DFT results

crystal, case, method, remark, result
Cd_B-doped cubic BN (F-43m) at 3.12% B-site occupancy (2.7×10^21 cm^-3), "periodic array of neutral dopants, at the undoped r2SCAN lattice, no spin-orbit coupling", LAK on r2SCAN geometries, not checked against measurements; the valence band edge is ill-defined, "computed mean energy of the lowest minority-spin impurity band in the gap above the valence band edge 0.41 eV; computed EIB,bottom − EV for the lowest minority-spin impurity band in the gap 0.21 eV; computed EIB,top − E_VBM for the lowest minority-spin in-gap impurity band 0.96 eV; electron filling of the lowest-energy minority-spin impurity band in the bandgap 98 %; fraction on Cd of the lowest minority-spin impurity band in the gap 25 %; percentage of the lowest-energy minority-spin dopant-induced gap band residing on atoms next to cadmium 47 %"
"1.3×10²¹ cm⁻³ Tl-doped SiC (polytype 4H, P63mc, C-site dopant fraction 2.78%)", "periodic array of neutral dopants, site beside 4 Si (hexagonal), at the undoped r2SCAN lattice, site symmetry 3m, no spin-orbit coupling", TASK on r2SCAN geometries, "not checked against measurements; another form is close in energy, and other methods may prefer it", "computed mean energy of the lowest minority-spin impurity band in the gap above the valence band edge 1.41 eV; computed EIB,bottom − EV for the lowest minority-spin impurity band in the gap 1.28 eV; computed EIB,top − E_VBM for the lowest minority-spin in-gap impurity band 1.47 eV; electron filling of the lowest-energy minority-spin impurity band in the bandgap 100 %; fraction on Tl of the lowest minority-spin impurity band in the gap 32 %; percentage of the lowest-energy minority-spin dopant-induced gap band residing on atoms next to thallium 26 %"